Computed values

We ran rev-vdW-DF2 on adsorbed SiH3CH3 on iPr-amd-precovered (1.3 nm⁻²) Ni/Si-terminated NiSi(111) (1.54 nm² cell, iPr-amd: N,N'-diisopropylacetamidinate) (remark: an adsorbed state may be short-lived) and found that its length of the C–H bond in the adsorbed state is 1.10 Å, its length of the C–Si bond in the adsorbed state is 1.88 Å and its length of the Si–H bond in the adsorbed state is 1.50 Å. We ran rev-vdW-DF2 on CH3F* on Ir(100) and found that its length of the C–H bond in the adsorbed state is 1.10 Å and its length of the C–F bond in the adsorbed state is 1.42 Å.